* the reaction Rh(cod)* + O* → Rh(cyclo[CCH2CH2CHCHCH2CH2CH])* + OH* on Rh(211), cod: 1,5-cyclooctadiene: harmonic transition-state theory on r2SCAN+rVV10//rev-vdW-DF2 (remark: the same calculation in rev-vdW-DF2 missed its lab check on barriers; the slab's lower magnetic state isn't used) log10 of the forward reaction rate per site in s⁻¹ at unit coverages and 200 °C 0.4, log10 of the forward reaction rate per site in s⁻¹ at unit coverages and 300 °C 2.5, log10 of the forward reaction rate per site in s⁻¹ at unit coverages and 400 °C 4.0, log10(k_rev/s⁻¹) at 300 °C, per site at unit coverages -0.9
* elementary step *SiHN(C(CH₃)(NCH(CH₃)₂))(CH(CH₃)₂) → *iPr-amd + *SiH on NiSi(111) (Ni/Si-terminated), iPr-amd: N,N'-diisopropylacetamidinate: harmonic transition-state theory on r2SCAN+rVV10//rev-vdW-DF2 (remark: the same calculation in rev-vdW-DF2 missed its lab check on barriers; the surface itself rearranges; the saddle has no imaginary mode on a rigid slab) log10 of the forward rate constant in s⁻¹ at 200 °C 7.0, log10 of the forward rate constant in s⁻¹ at 300 °C 7.9, log10 of the forward rate constant in s⁻¹ at 400 °C 8.6
* reaction Al(N(CH3)2)3* + TiCpCl3* → Al(N(CH3)2)3Cl* + TiCpCl2* on Al-terminated Al3Ti(110): harmonic transition-state theory on optB88-vdW//rev-vdW-DF2 (remark: the same calculation in rev-vdW-DF2 missed its lab check on barriers) log10 of the forward reaction rate per site in s⁻¹ at unit coverages and 200 °C 1.1, log10 of the forward reaction rate per site in s⁻¹ at unit coverages and 300 °C 2.8, log10 of the forward reaction rate per site in s⁻¹ at unit coverages and 400 °C 4.0, log10(k_rev/s⁻¹) at 300 °C, per site at unit coverages -0.8
* CH₃ transfer from adsorbed Al(N(CH₃)₂)(CH₃) to the Al-terminated Al₃Ta(110) surface leaving adsorbed Al(N(CH₃)₂): harmonic transition-state theory on r2SCAN+rVV10//rev-vdW-DF2 (remark: the same calculation in rev-vdW-DF2 missed its lab check on barriers) log10 of the forward rate constant in s⁻¹ at 200 °C -0.1, log10 of the forward rate constant in s⁻¹ at 300 °C 2.0, log10 of the forward rate constant in s⁻¹ at 400 °C 3.5, log10(k_rev/s⁻¹) at 300 °C, per site at unit coverages 10.8
* reaction Ti(N(CH3)2)2(Cp)* → Ti(N(CH3)2)2* + (Cp)* on Si-terminated TiSi(210) (axes b < c < a): harmonic transition-state theory on rev-vdW-DF2 (remark: this method missed its lab check on barriers; the saddle has no imaginary mode on a rigid slab; the surface itself rearranges; DFT didn't follow the whole path) log10 of the forward rate constant in s⁻¹ at 200 °C 5.8, log10 of the forward rate constant in s⁻¹ at 300 °C 7.3, log10 of the forward rate constant in s⁻¹ at 400 °C 8.3, log10(k_rev/s⁻¹) at 300 °C, per site at unit coverages 7.4
* the reaction MoOF* → MoF* + O* on Mo(110) precovered with 8.9 C per nm², 1.12 nm² cell: harmonic transition-state theory on RPBE//rev-vdW-DF2 (remark: the surface itself rearranges; the layer rearranges into a higher form than its reference, and a lower one may exist; an adsorbed state may be short-lived; the layer has a lower arrangement that the search missed; may include a further rebuilding of the surface) log10 of the forward rate constant in s⁻¹ at 200 °C 13.0, log10 of the forward rate constant in s⁻¹ at 300 °C 13.0, log10 of the forward rate constant in s⁻¹ at 400 °C 12.9
* decomposition of adsorbed CCHCHCHCC to adsorbed CCHCHCHC and adsorbed atomic carbon on the Ir(211) surface: harmonic transition-state theory on RPBE//rev-vdW-DF2 log10 of the forward rate constant in s⁻¹ at 200 °C 8.9, log10 of the forward rate constant in s⁻¹ at 300 °C 9.8, log10 of the forward rate constant in s⁻¹ at 400 °C 10.5, log10(k_rev/s⁻¹) at 300 °C, per site at unit coverages 8.2
* surface reaction CH₃C(O)O_ads → CH₂C(O)O_ads + H_ads on single-crystal Cu(111): harmonic transition-state theory on RPBE//rev-vdW-DF2 log10 of the forward rate constant in s⁻¹ at 200 °C -10.3, log10 of the forward rate constant in s⁻¹ at 300 °C -6.4, log10 of the forward rate constant in s⁻¹ at 400 °C -3.7, log10(k_rev/s⁻¹) at 300 °C, per site at unit coverages 8.3
* rearrangement of adsorbed Ta(NH)Cl₄ to adsorbed Ta(HCl)NCl₃ on the N-terminated (101̄1) surface of ε-TaN: harmonic transition-state theory on rev-vdW-DF2 (remark: this method missed its lab check on barriers; a bond is so stretched that an adsorbate may be little more than its pieces; the barrier may be too low, as DFT didn't follow the whole path; the barrier may be far too high, as the path may not begin at the reactant's lowest pose) log10 of the forward rate constant in s⁻¹ at 200 °C -14.2, log10 of the forward rate constant in s⁻¹ at 300 °C -9.4, log10 of the forward rate constant in s⁻¹ at 400 °C -6.0
* C₂H₄(a) → CH₂CH(a) + H(a) step on the C49-TiSi₂(021) slab terminated by Si (bulk cell with a < c < b): harmonic transition-state theory on r2SCAN+rVV10//rev-vdW-DF2 (remark: the same calculation in rev-vdW-DF2 missed its lab check on barriers) log10 of the forward rate constant in s⁻¹ at 200 °C 4.8, log10 of the forward rate constant in s⁻¹ at 300 °C 6.2, log10 of the forward rate constant in s⁻¹ at 400 °C 7.2, log10(k_rev/s⁻¹) at 300 °C, per site at unit coverages 5.1, log10 of the reaction probability per incident gas molecule at 300 °C 0.0
* elementary step COH* + * → CO* + H* on NbSi₂(101̄2) with Si termination: harmonic transition-state theory on rev-vdW-DF2 (remark: this method missed its lab check on barriers) log10 of the forward rate constant in s⁻¹ at 200 °C 9.9, log10 of the forward rate constant in s⁻¹ at 300 °C 10.4, log10 of the forward rate constant in s⁻¹ at 400 °C 10.7, log10(k_rev/s⁻¹) at 300 °C, per site at unit coverages 0.6
* the reaction CH2OH* → HCHO* + H* on Si-terminated MnP-type RhSi(011) (axes b < a < c): harmonic transition-state theory on rev-vdW-DF2 (remark: this method missed its lab check on barriers) log10 of the forward rate constant in s⁻¹ at 200 °C 6.3, log10 of the forward rate constant in s⁻¹ at 300 °C 7.2, log10 of the forward rate constant in s⁻¹ at 400 °C 7.9, log10(k_rev/s⁻¹) at 300 °C, per site at unit coverages 3.5
* reaction ring-C6* → chain-C6* on Al/Sc-terminated Al3Sc(111), chain-C6: a chain of bare carbon atoms, ring-C6: a ring of bare carbon atoms: harmonic transition-state theory on r2SCAN+rVV10//rev-vdW-DF2 (remark: the same calculation in rev-vdW-DF2 missed its lab check on barriers) log10 of the forward rate constant in s⁻¹ at 200 °C -0.9, log10 of the forward rate constant in s⁻¹ at 300 °C 1.8, log10 of the forward rate constant in s⁻¹ at 400 °C 3.6, log10 of the reverse rate constant in s⁻¹ at 300 °C 6.1
* Al(CH₃CH(CH₂)CH₃)Cl₂(ad) dissociation to Al(CH₃CH(CH₂)CH₃)Cl(ad) + Cl(ad) over RuAl(100) (Al termination): harmonic transition-state theory on optB88-vdW//rev-vdW-DF2 (remark: the same calculation in rev-vdW-DF2 missed its lab check on barriers) log10 of the forward rate constant in s⁻¹ at 200 °C 7.9, log10 of the forward rate constant in s⁻¹ at 300 °C 8.8, log10 of the forward rate constant in s⁻¹ at 400 °C 9.4, log10(k_rev/s⁻¹) at 300 °C, per site at unit coverages 12.0, log10 of the reaction probability per incident gas molecule at 300 °C 0.0
* the reaction Ti(CH3CH(CH2)CH3)F3* + H* → TiF3* + CH3CH(CH3)CH3* on Al-terminated γ-TiAl(110): harmonic transition-state theory on optB88-vdW//rev-vdW-DF2 (remark: the same calculation in rev-vdW-DF2 missed its lab check on barriers; a much lower path may exist) log10 of the forward reaction rate per site in s⁻¹ at unit coverages and 200 °C 0.7, log10 of the forward reaction rate per site in s⁻¹ at unit coverages and 300 °C 3.0, log10 of the forward reaction rate per site in s⁻¹ at unit coverages and 400 °C 4.6, log10(k_rev/s⁻¹) at 300 °C, per site at unit coverages 5.2
* reaction Mo(Cp)* → Mo* + (Cp)* on Si-terminated hexagonal MoSi2(10-11): harmonic transition-state theory on r2SCAN+rVV10//rev-vdW-DF2 (remark: the same calculation in rev-vdW-DF2 missed its lab check on barriers; only an estimate, as no saddle converged) log10 of the forward rate constant in s⁻¹ at 200 °C -14.3, log10 of the forward rate constant in s⁻¹ at 300 °C -9.6, log10 of the forward rate constant in s⁻¹ at 400 °C -6.2, log10(k_rev/s⁻¹) at 300 °C, per site at unit coverages 11.2